Crystal	Space group	Case	Method	Maximum dynamically screened moment of a d shell in the paramagnetic state [μ_B]	Largest equal-time local magnetic moment of any d shell [μ_B]
Mo3MnAl2C2	P3m1, No. 156	-	PBEsol+DMFT	1.402	2.293
ordered Sr0.75Ca0.25FeO3	Amm2, No. 38	K_Sr (site 3 of 3), site fraction 1/6	PBEsol+DMFT	3.539	3.727
CaNi2F6	C2/m, No. 12	-	PBEsol+DMFT	1.932	1.949
CaRhN	P4/mmm, No. 123	F_N, site fraction 1/8	PBEsol+DMFT	0.253	1.257